Compound; Space group; Theory; Result
rhombohedral Sn₃P₄; R3̄m; r²SCAN+rVV10; "absorption cross section per particle volume (C_abs/V) for a small sphere immersed in water, 400 to 700 nm 10 μm²/μm³; absorption cross section per particle volume (C_abs/V) for a small sphere immersed in water, 700 to 1350 nm 4.3 μm²/μm³"
monoclinic NiZnTe₃O₈; C2; r²SCAN+U; total magnetic moment per atom 0.00 μB/atom
orthorhombic CuPtLa₂Si₄; Amm2; DFT (r2SCAN); Fermi-level density of states 0.24 per eV per atom
orthorhombic Be₂PN₃; Cmc2₁; r²SCAN shifted to the HSE06 gap; "static refractive index n(0) 2.05; electronic dielectric constant 4.19; real refractive index (589 nm) 2.07; long-wavelength birefringence 0.038; birefringence (λ = 589 nm) 0.041; Abbe value 60"
rhombohedral Pb₉Cl₂O₈F₁₆; R3̄; hybrid DFT (HSE06); theoretical E_gap 6.11 eV
orthorhombic AlAu₃Ba₂; Pmm2; DFT (r2SCAN); "CIELAB lightness L* 74; a* 1; colour coordinate b* 4; metric chroma C*_ab 4"
tetragonal Cu₃PdY₂Ge₄; P4̄m2; DFT (r2SCAN); "modulus of rigidity 35.6 GPa; Young's modulus of elasticity 96.5 GPa; lateral contraction ratio ν 0.36; calculated density 7.41 g/cc; bulk modulus (K) 112 GPa; Ranganathan–Ostoja-Starzewski anisotropy index 0.13"
monoclinic BiCe₂Tl₃S₆; C2/m; r²SCAN+rVV10 shifted to the HSE06 gap; "static refractive index n(0) 2.52; electronic dielectric constant 6.36; real refractive index (589 nm) 2.65; long-wavelength birefringence 0.009; birefringence (λ = 589 nm) 0.016; photon energy at which the direct absorption coefficient reaches 1 μm⁻¹ 3.04 eV"